{"formula": "monoclinic zirconium oxide", "sg": "#14", "case": "Os_Zr defect, charge +1, spin 3/2, about C1 symmetry, nucleus: Zr with 7 O at 2.04 to 2.35 Å, 3.38 Å from the atom with the most spin", "xc": "DD-PBE0 on HSE06 geometries", "remark": "hardly checked against measurements for such a metal; the isotropic part is numerically unsure by about 3 MHz; the isotropic part lacks core polarization", "⁹¹Zr Fermi contact term A_iso [MHz]": -5.81}